Ti_Si in diamond cubic Si in Fd3̄m, no. 227 (charge -1, spin 1/2, about D2d symmetry, nucleus: Si with 4 Si at 2.33 to 2.36 Å, 3.89 Å from the atom with the most spin, mean of 8 alike) was studied in DD-PBE0 on HSE06 geometries (remark: sensitive to the k-mesh; the isotropic part lacks core polarization), where its isotropic HFCC of ²⁹Si equals -35.3 MHz and its silicon-29 dipolar hyperfine coupling constant (A∥ − A_iso)/2 equals -0.35 MHz.